According to DFT (r2SCAN), cubic RhNbTa2 (space group Fm-3m) has a mean atomic volume of 16.6 Å3/atom.